1. Ti2VMo2 in R-3m, 2 GPa: r²SCAN dilatation ΔV/V -1.114 %
2. YSc2ZnN in P4/mmm: mBEEF ΔHf -0.99 eV per atom
3. EuCd2 in Imma: GGA-PBEsol speed of sound (longitudinal, polycrystalline) 2.886 km/s, transverse sound velocity vt of the polycrystalline aggregate 1.635 km/s, elastic Debye temperature θD 185.2 K
4. Cr2Cu5Ni in I4/mmm: PET-OMat-S (machine-learned potential) lowest Γ-point phonon frequency excluding acoustic modes (imaginary reported as negative) 78.66 cm-1